{"compound": "Ba8ZnGa2(0 1 0) surface", "space_group": "C2/m", "system": "8.6 Å film", "method": "PBEsol", "DOS near EF (about ±0.2 eV) [states/eV per atom]": 1.329}
{"compound": "PuMn2Si2(1 0 0) surface", "space_group": "I4/mmm", "system": "3.8 Å film", "method": "PBEsol+SOC", "remark": "doubtful", "DOS near EF (about ±0.2 eV) [states/eV per atom]": 1.183, "maximum local spin moment [Bohr magnetons]": 2.067, "maximum absolute local orbital moment [Bohr magnetons]": 0.674}
{"compound": "Pd2AuAg2In2", "space_group": "C2/m", "system": "(100) surface, 13.7 Å film", "method": "HSE06", "DOS near EF (about ±0.2 eV) [states/eV per atom]": 0.272}
{"compound": "YbPtGe(0 1 0) surface", "space_group": "Pnma", "system": "4.4 Å film", "method": "PBEsol", "DOS near EF (about ±0.2 eV) [states/eV per atom]": 2.836}
{"compound": "Nb5Ru6Pd(0 0 1) surface", "space_group": "Immm", "system": "12.7 Å film", "method": "LDA", "DOS near EF (about ±0.2 eV) [states/eV per atom]": 0.778}
{"compound": "Y2ZrAs3(1 1 0) surface", "space_group": "I4/mmm", "system": "5.6 Å film", "method": "HSE06", "DOS near EF (about ±0.2 eV) [states/eV per atom]": 0.226}
{"compound": "Ta2W3(10-11) surface", "space_group": "R-3m", "system": "15.0 Å film", "method": "r²SCAN+SOC", "DOS near EF (about ±0.2 eV) [states/eV per atom]": 0.620}
{"compound": "Au2Sn3(0001) surface", "space_group": "P6_3/mmc", "system": "13.1 Å film", "method": "PBEsol", "remark": "doubtful", "DOS near EF (about ±0.2 eV) [states/eV per atom]": 0.542}
{"compound": "Sc3CuAl2", "system": "(101) thin film, about 12 Å thick ({310} on the underlying cubic axes)", "method": "HSEsol", "DOS near EF (about ±0.2 eV) [states/eV per atom]": 0.389}
{"compound": "NpSi(0 0 1) surface", "space_group": "Cmcm", "system": "17.0 Å film", "method": "HSE06", "DOS near EF (about ±0.2 eV) [states/eV per atom]": 0.761}
{"compound": "Y3NiIn5", "system": "(10-10) thin film, about 13 Å thick (on the ordered crystal's own axes), with Cd for the outermost In", "method": "PBEsol", "DOS near EF (about ±0.2 eV) [states/eV per atom]": 0.649}
{"compound": "ZrV2Ru3", "space_group": "P4/mmm", "system": "(110) surface, 8.4 Å film", "method": "PBEsol", "DOS near EF (about ±0.2 eV) [states/eV per atom]": 1.203}